Calculated properties

PBEsol on r2SCAN geometries predicts that an extra Sn atom in amorphous Ti42Si8N50 (relaxed from the largest voids, mean over sites) (remark: not checked against measurements; a learned potential made the glass; the glass settled further at some sites) has a solution energy relative to bulk Sn of 0.35 eV.
optB86b-vdW on r2SCAN geometries gives a Ni interstitial in TaC (Fm-3m) (remark: not checked against measurements) a solution energy of Ni relative to bulk Ni of 4.64 eV.
r2SCAN+rVV10 on rescaled r2SCAN geometries predicts that H trapped at a vacancy of Al in TiAl3 (I4/mmm) (the lowest of the inequivalent Al sites, H next to 2 Ti and 2 Al, including the vacancy's formation, H taken from H2 gas, removed Al referred to the pure element) (remark: not checked against measurements) has a solution energy without ZPE correction of 2.19 eV and an energy of dissolution (r2SCAN ZPVE included) of 2.20 eV.
r2SCAN on r2SCAN+rVV10 geometries gives one Cl2 molecule in Si42C10O64 model of amorphous silicon oxycarbide containing 9 at.% carbon and no hydrogen (lowest-energy interstitial site of one cell, centre 3.33 Å from the nearest pristine host atom, shortest contact with the host Cl···O 2.76 Å) (remark: not checked against measurements; the glass is a bond-switching model; for the intact gas, which may also react with the glass) an E_sol (vs. free gas, < 0 if bound) of -0.24 eV.